Q: What does LDA give for a neutral S-on-Pt antisite defect (next to 6 S) in PtSTe in P-3m1 (24-atom cell)?
A: The electronic density of states near the Fermi level (within about 0.4 eV) is 0.378 states/eV per atom.

Task: estimate the vdW-DF result for Sn-site As (site 1 of 3) in Sn3Si5 in Pmm2 (1 in 12).
Answer: computed gap between the highest occupied and lowest unoccupied levels 0.000 eV

Q: What does GGA-PBE give for the Mn2Al5(100) surface in P4/mbm (8.8 Å film)?
A: The net magnetic moment μ is 0.67 μB/atom.

Task: estimate the LDA result for the neutral Ge vacancy (site 7 of 7) in Ge7Si3 in Cm (30-atom cell).
Answer: computed gap between the highest occupied and lowest unoccupied levels 0.000 eV

Q: What does HSEsol give for the TiGeO4(010) surface in Cmmm (6.5 Å film)?
A: The computed smallest direct gap is 3.307 eV.

Q: What does PET-OMat-S (machine-learned potential) give for FeCo2 in P-3m1?
A: The volume is 11.2 A^3/atom.

Q: What does GGA-PBE give for Ca3SiGe5 in R3?
A: The density ρ is 4.031 g/cc, the average nearest-neighbour interatomic distance is 2.693 angstrom, the lattice parameter along the a axis is 6.984 angstrom, the lattice parameter c is 14.96 angstrom, the average distance between Ge and its 3 nearest neighbours is 2.555 angstrom and the average distance between Si and its 3 nearest neighbours is 2.490 angstrom.

Q: What does GGA-PBEsol give for the neutral Si vacancy in PtPdSi in I-4m2 (24-atom cell, from the pure elements)?
A: The defect formation energy is 2.32 eV.